Calculated properties

ErScS3 in Pnma, No. 62, 600 K | DFT (r2SCAN) | frequency below which heat is carried (50%) 50 cm-1 | frequency below which heat is carried (90%) 257 cm-1
InGa3N4 in Cm, No. 8, holes | r²SCAN + SOC | Seebeck coefficient at 900 K (doping 1e+18 per cm³) 750 μV/K | Seebeck coefficient at 900 K (doping 1e+19 per cm³) 553 μV/K | Seebeck coefficient at 900 K (doping 1e+20 per cm³) 359 μV/K | Seebeck coefficient at 900 K (doping 1e+21 per cm³) 188 μV/K
V2OF7 in Cm, No. 8 | r²SCAN+U+rVV10 and HSE06 | electronic permittivity 2.27 | ionic permittivity 5.18 | refractive index 1.51 | birefringence 0.103 | reflectance below the gap 0.041 | electronic polarisability 10.0 Å³ per formula unit
Bi2S3 in R-3m, No. 166 | HSE06 + SOC | undoped conductivity over relaxation time (a, 300 K) 9.9e-06 ×10¹⁸ per Ω m s | undoped conductivity over relaxation time (a, 600 K) 0.014 ×10¹⁸ per Ω m s | undoped conductivity over relaxation time (a, 900 K) 0.23 ×10¹⁸ per Ω m s | undoped conductivity over relaxation time (c, 300 K) 2.6e-06 ×10¹⁸ per Ω m s | undoped conductivity over relaxation time (c, 600 K) 0.0037 ×10¹⁸ per Ω m s | undoped conductivity over relaxation time (c, 900 K) 0.056 ×10¹⁸ per Ω m s